DFT results

| Compound | Symmetry | System | Functional | Remark | Result |
|---|---|---|---|---|---|
| anatase (TiO2) | - | Na_i center, optimal growth conditions for doping, Na at -1.44 eV on a chemical-potential scale where the pure element is 0 | r2SCAN with HSE06 band edges | a lower state may be missing; not checked against measurements | formation energy (charge +1, Fermi level at VBM) -1.97 eV; energy of defect formation with the Fermi level at the gap centre -0.15 eV |
| ordered In0.125Al0.875N | Cm | Co_i center, ordered alloy, Co chemical potential of -0.07 eV with respect to elemental cobalt | r2SCAN with HSE06 band edges | a lower state may be missing; not checked against measurements | formation energy (charge +2, Fermi level at VBM) 0.35 eV; formation energy (charge +1, Fermi level at VBM) 1.96 eV; formation energy (charge 0, Fermi level at VBM) 5.59 eV; formation energy (charge -1, Fermi level at VBM) 9.79 eV; formation energy (charge -2, Fermi level at VBM) 15.15 eV; energy of defect formation with the Fermi level at the gap centre 4.23 eV |
| diamond-cubic Ge | Fd-3m | interstitial Ta, in the growth that favours it most, with chemical potentials relative to the elements of -0.67 eV for Ta | r2SCAN with HSE06 band edges | an unsure finite-size correction; a lower state may be missing; not checked against measurements | formation energy (charge +3, Fermi level at VBM) 4.47 eV; formation energy (charge +2, Fermi level at VBM) 4.34 eV; formation energy (charge +1, Fermi level at VBM) 4.51 eV; formation energy (charge 0, Fermi level at VBM) 5.03 eV; formation energy (charge -1, Fermi level at VBM) 6.79 eV; formation energy (charge -2, Fermi level at VBM) 7.28 eV |
| wurtzite ZnO | - | Mn_Zn center, under the most favourable growth conditions for the dopant, Δμ_Mn = -0.78 eV and Δμ_Zn = -0.1 eV relative to the elemental phases | r2SCAN with HSE06 band edges | not checked against measurements | formation energy (charge +2, Fermi level at VBM) -1.98 eV; formation energy (charge +1, Fermi level at VBM) -1.32 eV; formation energy (charge 0, Fermi level at VBM) 0.09 eV; energy of defect formation with the Fermi level at the gap centre -0.05 eV |
| t-ZrO2 | - | Pb_Zr center, under the most favourable growth conditions for the dopant, Δμ_Pb = -1.39 eV and Δμ_Zr = -8.96 eV relative to the elemental phases | r2SCAN with HSE06 band edges | not checked against measurements | formation energy (charge 0, Fermi level at VBM) 1.08 eV; formation energy (charge -1, Fermi level at VBM) 4.41 eV; formation energy (charge -2, Fermi level at VBM) 7.22 eV; energy of defect formation with the Fermi level at the gap centre 1.08 eV |
| zinc-blende BAs | - | P_B center, under the most favourable growth conditions for the dopant, Δμ_P = -0.82 eV and Δμ_B = -0.24 eV relative to the elemental phases | r2SCAN with HSE06 band edges | the defect may not keep this charge in a larger cell; not checked against measurements | formation energy (charge -1, Fermi level at VBM) 6.80 eV |
| 3C-SiC | F-43m | Sn on C's site, in the growth that favours it most, with chemical potentials relative to the elements of 0 eV for Sn and -0.59 eV for C | r2SCAN with HSE06 band edges | not converged with the cell's size; an unsure finite-size correction; not checked against measurements | formation energy (charge +3, Fermi level at VBM) 5.73 eV |
| sinoite (Si2ON2) | - | Ir_Si center, under the most favourable growth conditions for the dopant, Δμ_Ir = -0.01 eV and Δμ_Si = -1.69 eV relative to the elemental phases | r2SCAN with HSE06 band edges | not converged with the cell's size; not checked against measurements | formation energy (charge +2, Fermi level at VBM) 4.50 eV; formation energy (charge +1, Fermi level at VBM) 4.73 eV; formation energy (charge 0, Fermi level at VBM) 6.86 eV; formation energy (charge -1, Fermi level at VBM) 10.35 eV; formation energy (charge -2, Fermi level at VBM) 14.73 eV; energy of defect formation with the Fermi level at the gap centre 6.86 eV |
| indium gallium zinc oxide | R3m, rhombohedral | boron-for-zinc substitution, optimal growth conditions for doping, B at -2.19 eV and Zn at -0.21 eV on a chemical-potential scale where the pure elements are 0 | r2SCAN with HSE06 band edges + a hydrogenic model with r2SCAN's band mass | not checked against measurements | formation energy (charge 0, Fermi level at VBM) 1.74 eV |
| rhombohedral MoS2 | - | Ge_S center, substitutional 3a site bonded to 3 Mo, mean bond length at the site 2.40 Å, atoms exchanged with the pure elemental phases | HSE06 hybrid DFT | not converged with the cell's size; not checked against measurements | formation energy (charge 0, Fermi level at VBM) 3.31 eV |
| cubic SrTiO3 | Pm-3m | B on O's site, in the growth that favours it most, with chemical potentials relative to the elements of -0.77 eV for B and -4.62 eV for O | r2SCAN with HSE06 band edges | an unsure finite-size correction; not checked against measurements | formation energy (charge +5, Fermi level at VBM) -13.11 eV; energy of defect formation with the Fermi level at the gap centre -4.79 eV |
| HfZrO4 | Cmmm | B on O's site, on the 4j site with 2 Hf + 1 Zr neighbours at a mean 2.10 Å, in the growth that favours it most, with chemical potentials relative to the elements of -0.18 eV for B and -4.2 eV for O | r2SCAN with HSE06 band edges | the host itself is unstable; the chemical potentials are unsure; not checked against measurements | formation energy (charge -2, Fermi level at VBM) 13.30 eV; formation energy (charge -3, Fermi level at VBM) 17.31 eV |
| Pb2ZrTiO6 | R3m | Al_Pb center, Wyckoff 3a site with 9 O neighbours, mean distance 2.77 Å, under the most favourable growth conditions, Δμ_Al = -4.53 eV and Δμ_Pb = 0 eV relative to the elemental phases | r2SCAN with HSE06 band edges | not checked against measurements | formation energy (charge +1, Fermi level at VBM) 0.31 eV; formation energy (charge -1, Fermi level at VBM) 7.60 eV; energy of defect formation with the Fermi level at the gap centre 2.25 eV |
| baddeleyite-type HfO2 | - | Ni_Hf center, under the most favourable growth conditions for the dopant, Δμ_Ni = -1.31 eV and Δμ_Hf = -9.21 eV relative to the elemental phases | r2SCAN with HSE06 band edges | an unsure finite-size correction; not checked against measurements | formation energy (charge -4, Fermi level at VBM) 16.92 eV |
| tetragonal rutile SnO2 | - | Fe_i center, optimal growth conditions for doping, Fe at -0.11 eV on a chemical-potential scale where the pure element is 0 | r2SCAN with HSE06 band edges | a lower state may be missing; an unsure finite-size correction; not checked against measurements | formation energy (charge +4, Fermi level at VBM) -5.23 eV; formation energy (charge +3, Fermi level at VBM) -4.83 eV; energy of defect formation with the Fermi level at the gap centre -0.55 eV |
| h-BN | - | Au_B center, under the most favourable growth conditions for the dopant, Δμ_Au = 0 eV and Δμ_B = -1.77 eV relative to the elemental phases | r2SCAN+rVV10 with HSE06 band edges | not converged with the cell's size; an unsure finite-size correction; not checked against measurements | formation energy (charge +2, Fermi level at VBM) 7.63 eV |
| B4C | Cm | As_i center, optimal growth conditions for doping, As at -0.51 eV on a chemical-potential scale where the pure element is 0 | r2SCAN with HSE06 band edges | a lower state may be missing; the guest may have taken a host atom's site; not checked against measurements | formation energy (charge +2, Fermi level at VBM) 6.71 eV; formation energy (charge +1, Fermi level at VBM) 7.10 eV; energy of defect formation with the Fermi level at the gap centre 9.00 eV |
| cubic AlAs | - | Ni_i center, optimal growth conditions for doping, Ni at -0.35 eV on a chemical-potential scale where the pure element is 0 | r2SCAN with HSE06 band edges | a lower state may be missing; not checked against measurements | formation energy (charge +2, Fermi level at VBM) 1.12 eV; formation energy (charge +1, Fermi level at VBM) 1.06 eV; formation energy (charge 0, Fermi level at VBM) 1.67 eV; formation energy (charge -2, Fermi level at VBM) 6.48 eV; energy of defect formation with the Fermi level at the gap centre 1.67 eV |
| tetragonal PbTiO3 | - | C_Pb center, under the most favourable growth conditions for the dopant, Δμ_C = 0 eV and Δμ_Pb = -0.32 eV relative to the elemental phases | r2SCAN with HSE06 band edges | not checked against measurements | formation energy (charge +2, Fermi level at VBM) -0.59 eV; formation energy (charge 0, Fermi level at VBM) 4.28 eV; formation energy (charge -2, Fermi level at VBM) 9.34 eV; energy of defect formation with the Fermi level at the gap centre 2.46 eV |
| zircon-type ZrSiO4 | - | Gd_Zr center, under the most favourable growth conditions for the dopant, Δμ_Gd = -8.32 eV and Δμ_Zr = -9.29 eV relative to the elemental phases | r2SCAN with HSE06 band edges | the guest's 4f shell is frozen; not checked against measurements | formation energy (charge +1, Fermi level at VBM) 2.56 eV; formation energy (charge -1, Fermi level at VBM) 3.12 eV; energy of defect formation with the Fermi level at the gap centre -0.10 eV |
| tetragonal perovskite BaTiO3 | - | P_i center, Δμi = 0 for all elements, relative to the elemental phases | HSE06 hybrid DFT | the perfect host is probably unstable at 0 K; a lower state may be missing; not checked against measurements | formation energy (charge +3, Fermi level at VBM) -4.46 eV; formation energy (charge -1, Fermi level at VBM) 8.85 eV |
| YAl3N4 | Cm | Ge_Al center, chemically ordered alloy, host site 2a with 4-fold N coordination, d_avg = 1.96 Å, in the growth limit that most favors the defect, μ_Ge = 0 eV and μ_Al = -2.23 eV vs. the elements | r2SCAN with HSE06 band edges | the host itself is unstable; the chemical potentials are unsure; not checked against measurements | formation energy (charge +1, Fermi level at VBM) -1.56 eV; formation energy (charge -1, Fermi level at VBM) 4.21 eV |
| rhombohedral GeTe | - | N_i center, optimal growth conditions for doping, N at -1.03 eV on a chemical-potential scale where the pure element is 0 | r2SCAN+rVV10 with HSE06 band edges + a hydrogenic model with r2SCAN's band mass | a lower state may be missing; not checked against measurements | formation energy (charge 0, Fermi level at VBM) 3.00 eV |
| antiferroelectric PbZrO3 | - | H_O center, Wyckoff site 4g with 2 Zr and 1 Pb neighbors at an average distance of 2.21 Å, under the growth conditions most favorable to the defect, Δμ_H = -0.71 eV and Δμ_O = -2.49 eV relative to the elemental phases | r2SCAN with HSE06 band edges | not checked against measurements | formation energy (charge +1, Fermi level at VBM) -0.05 eV; formation energy (charge -1, Fermi level at VBM) 6.61 eV; energy of defect formation with the Fermi level at the gap centre 1.88 eV |